Simulation summary

Ba₃Zn₁₁ (Immm, #71)
functional: r2SCAN
Re ε_r at 633 nm wavelength: -7.8
imaginary part of the dielectric constant at a wavelength of 633 nm: 20

Hf₄AuZn (P4/mmm, #123)
functional: r2SCAN
N(E_F) with SOC: 0.55 per eV per atom

LaAuGa₃ (I4̄m2, #119)
functional: r2SCAN
mean Bader effective charge Q_B of La: 1.52 e
mean Bader effective charge Q_B of Au: -1.09 e
mean Bader effective charge Q_B of Ga: -0.14 e

Y₃Ga₃Si₂ (Cmcm, #63)
functional: r2SCAN
remark: metallic, and in good metals electrons carry most of the heat
Pugh's ratio B/G: 1.64
longitudinal sound velocity: 5.30 km s⁻¹
v_t: 3.07 km s⁻¹
average acoustic velocity: 3.41 km s⁻¹
Θ_D: 369 K
minimum lattice thermal conductivity: 0.84 W m⁻¹ K⁻¹

MnGa (I4/mmm)
functional: r2SCAN
calculated band gap E_g: 0.00 eV

K₂LiFeH₆ (P3̄m1, #164)
functional: r2SCAN
magnetization M: 0.00 μ_B/atom

Pb₂Cm₂O₇ (Fd3̄m, #227)
functional: r2SCAN
E_hull: 0.0 meV per atom
cohesive energy: 5.21 eV/atom
crystallographic density D_x: 10.6 g cm⁻³
total magnetic moment: 0.00 μB per formula unit
ΔH_f (incl. SOC): -2.141 eV/atom

LaYPd₂As₂ (P3̄m1, #164)
functional: r2SCAN
main component V_zz of the EFG tensor at La: 0.10 ×10²¹ V/m²
electric field gradient asymmetry η at the lanthanum nucleus: 0.00
La quadrupolar coupling constant C_Q (absolute value): 0.477 MHz
position of the highest-frequency peak in the lanthanum NQR spectrum: 0.102 MHz
main component V_zz of the EFG tensor at Y: 0.39 ×10²¹ V/m²
electric field gradient asymmetry η at the yttrium nucleus: 0.00

Ba₂NdRuO₆ (Fm3̄m, #225)
functional: r2SCAN
remark: 4f levels left out
calculated band gap E_g: 0.99 eV

ordered InAs₀.₇₅P₀.₂₅ (Pmm2, #25)
functional: r2SCAN+rVV10 shifted to the HSE06 gap
static index of refraction (electronic only): 3.33
high-frequency dielectric constant ε_∞: 11.1
optical constant n at 589 nm: 3.72
long-wavelength Δn: 0.012
birefringence at a wavelength of 589 nm: 0.012
energy at which direct absorption first reaches 1 per micrometre: 0.72 eV

Li₂TeO₃ (P1̄, #2)
functional: r2SCAN+rVV10
mean Bader effective charge Q_B of Li: 0.90 e
mean Bader effective charge Q_B of Te: 2.28 e
mean Bader effective charge Q_B of O: -1.36 e

Ca2MgZn3Sn4 (P-4m2)
functional: r2SCAN
optical reflectivity R at 450 nm: 60 %
optical reflectivity R at 550 nm: 57 %
optical reflectivity R at 633 nm: 51 %
optical reflectivity R at 650 nm: 51 %